Relaxed structures from a DFT study of the reaction Pt(CH2CHCH2)2* → Pt(CH2CHCH2)(CH2CHCH)* + H* on Si-terminated PtSi(011) (axes b < a < c) precovered with 3.8 CH2CHCH2 per nm²

They can include metastable forms and reference structures, such as a clean host or a free molecule. Learned potentials proposed many of the starting structures, and made any amorphous part.

A slab (C18H30Pt48Si48), relaxed in rev-vdW-DF2 with the first 48 atoms held:
144
Lattice="13.2958 0 0 -5.9615 11.8844 0 0 0 25" pbc="T T F"
Si 6.135 1.099 6
Si 12.101 1.52 6
Si 1.321 4.07 6
Si 7.286 4.491 6
Si -3.494 7.041 6
Si 2.472 7.462 6
Si 4.988 10.012 6
Si -2.342 10.433 6
Pt 3.877 0.831 6.859
Pt 8.06 2.352 6.859
Pt -0.938 3.802 6.859
Pt 3.245 5.323 6.859
Pt 7.544 6.773 6.859
Pt -1.569 8.294 6.859
Pt 2.729 9.744 6.859
Pt 6.912 11.265 6.859
Pt 10.164 0.376 7.21
Pt 1.167 1.826 7.21
Pt 5.35 3.347 7.21
Pt 9.648 4.797 7.21
Pt 0.535 6.318 7.21
Pt 4.834 7.768 7.21
Pt -4.279 9.289 7.21
Pt 0.019 10.739 7.21
Si 7.906 0.108 8.069
Si 10.422 2.658 8.069
Si 3.091 3.079 8.069
Si 5.607 5.629 8.069
Si -1.723 6.051 8.069
Si 0.793 8.601 8.069
Si 6.758 9.022 8.069
Si -4.021 11.572 8.069
Si 4.608 0.151 9.099
Si 7.124 2.701 9.099
Si -0.206 3.122 9.099
Si 2.31 5.672 9.099
Si 8.275 6.093 9.099
Si -2.505 8.643 9.099
Si 3.461 9.065 9.099
Si 5.977 11.615 9.099
Pt 0.567 0.984 9.958
Pt 4.866 2.433 9.958
Pt 9.049 3.955 9.958
Pt 0.051 5.405 9.958
Pt 4.234 6.926 9.958
Pt 8.533 8.376 9.958
Pt -0.58 9.897 9.958
Pt 3.719 11.347 9.958
Pt 1.561 7.906 10.245
Pt 6.93 0.466 10.283
Pt 11.181 1.962 10.272
Pt 2.12 3.44 10.27
Pt 6.367 4.93 10.277
Pt -2.686 6.404 10.268
Pt 5.796 9.381 10.256
Pt -3.266 10.878 10.273
Si -0.694 7.595 11.039
Si 2.846 1.3 11.089
Si 8.932 1.648 11.081
Si -1.961 4.263 11.119
Si 4.126 4.612 11.071
Si 6.516 7.239 11.118
Si 1.696 10.215 11.087
Si 7.791 10.547 11.092
Si -0.467 1.232 12.307
Si 5.5 1.617 12.31
Si 8.019 4.176 12.3
Si 0.694 4.587 12.294
Si 3.232 7.139 12.277
Si 9.132 7.588 12.281
Si -1.619 10.132 12.284
Si 4.329 10.567 12.298
Pt 9.988 5.37 13.043
Pt 0.893 6.91 12.957
Pt 5.184 8.364 13.027
Pt 10.499 0.995 13.077
Pt 1.522 2.395 13.079
Pt 5.693 3.929 13.084
Pt 3.008 4.837 13.146
Pt -1.853 7.833 13.09
Pt -3.957 9.898 13.091
Pt 0.347 11.293 13.135
Pt 3.549 0.416 13.182
Pt 7.803 1.872 13.157
Pt 7.223 6.36 13.229
Pt 2.395 9.325 13.167
Pt 6.638 10.808 13.15
Pt -1.241 3.43 13.254
Si 1.262 0.16 14.131
Si 3.796 2.706 14.139
Si 9.755 3.139 14.133
Si -1.014 5.771 14.098
Si 4.942 6.1 14.113
Si 7.45 8.658 14.138
Si 0.102 8.98 14.091
Si 2.626 11.62 14.136
C 4.436 6.387 15.941
H 3.593 7.097 15.863
C 0.867 0.222 16.011
H 12.094 0.965 15.988
C 4.005 2.533 16.04
C 9.306 3.268 15.997
H 8.143 5.144 15.971
H 4.512 9.909 15.994
C 2.973 11.492 16.017
H 8.437 2.597 16.114
C -0.65 6.087 16.059
H 1.326 6.99 16.137
C 0.252 7.201 16.14
C -0.145 8.58 16.05
H 9.603 0.462 16.229
H 3.55 1.578 16.342
H 4.046 5.437 16.341
H -1.187 8.802 16.313
H -5.386 11.068 16.253
C -0.205 1.182 16.391
H 3.361 3.342 16.438
H 5.927 3.577 16.357
H -0.219 5.134 16.397
H 1.807 0.442 16.543
C 8.968 4.635 16.485
H -1.658 6.253 16.463
H 5.894 7.928 16.535
H 0.568 9.277 16.512
C 3.596 10.228 16.507
H 2.016 11.69 16.53
C 5.39 2.647 16.578
H 10.145 2.836 16.57
C 5.512 6.937 16.812
C -0.028 2.277 17.14
C 5.998 1.7 17.302
H -0.861 2.943 17.376
H 5.5 0.755 17.537
C 9.588 5.262 17.491
C 3.124 9.495 17.523
H 0.95 2.54 17.552
H 7.006 1.842 17.696
H 9.285 6.262 17.807
C 6.036 6.316 17.874
H 3.634 8.593 17.865
H 10.405 4.79 18.044
H 2.226 9.796 18.07
H 5.697 5.325 18.188
H 6.827 6.777 18.467
